Simulation summary

Compound  Symmetry  Theory  Optical absorption edge at 1 μm⁻¹ (direct transitions only) [eV]  Calculated absorption threshold measured from the band-gap energy [eV]  Optical absorption edge at 10 μm⁻¹ (direct transitions only) [eV]  Direct-transition absorption coefficient α(589 nm) [per μm]  Photovoltaic efficiency limit of a 0.5 μm film from direct optical transitions [%]
monoclinic GaSbO3  Cc  r2SCAN shifted to the HSE06 gap  4.33  0.91  4.63  0.00  0.1